Compound, Space group, Case, Method, Remark, log10 of the vacancy concentration per host atom required to trap 50% of the O at 100 °C, log10 of the vacancy concentration per host atom required to trap 50% of the O at 400 °C, log10 of the vacancy concentration per host atom required to trap 50% of the O at 800 °C
hexagonal ZrB2, No. 191, one O atom captured by the Zr monovacancy, r2SCAN+rVV10 on rescaled r2SCAN geometries, not checked against measurements, -24.7, -14.1, -9.2
cubic PtAl2, No. 225, one O atom captured by the Pt monovacancy, r2SCAN+rVV10 on rescaled r2SCAN geometries, "not checked against measurements; the lowest interstitial has a host atom off its site, which may take a high barrier to reach; in the undisturbed crystal it would dissolve less, bind to vacancies more strongly and perhaps move faster", -23.9, -13.3, -8.4